DFT results

Sn₂Zn₂SrCa in P3̄m1, fixed BaSrZn₂Sn₂ cell by r2SCAN -> DOS within ~0.2 eV of EF 0.238 states/eV per atom
Al4Si2SeS in Aem2 by PET-OMAD-S (machine-learned potential) -> atomic volume 22.4 Å3/atom
CuNa₅N₂ in I4/mmm, at 2 GPa by PBEsol -> DOS within ~0.2 eV of EF 0.397 states/eV per atom
ZnS₂C₂Te₆F₆ in R3̄ by TASK -> calculated Eg (direct) 0.458 eV
NbFeBa₂O₆ in P4/mmm, P4/mmm atomic arrangement with 67% mixed pairs by PBEsol -> DOS within ~0.4 eV of EF 0.221 states/eV per atom, spin polarisation of the electronic states near the Fermi level -44.92 %, max. atomic spin moment ms 3.561 μB, ΔE vs. Fm3̄m order 6.894 meV/atom
Mn₅Hf₄Y in P4/mmm by PET-OMat-S (machine-learned potential) -> polycrystalline shear modulus in the Voigt-Reuss-Hill approximation 47.57 GPa, Young's modulus (Voigt–Reuss–Hill average) 121.7 GPa, C11 174.1 GPa, C12 60.66 GPa, C13 55.84 GPa, C33 140.3 GPa
Ni₄MnGe₆ in I4̄2m by PBEsol -> net magnetization 0.35 μB/atom
Zn₂BaAs₂ in P3̄m1, +2% equibiaxial strain in (0001) by r2SCAN -> εzz (z normal to the (0001) plane) -1.114 %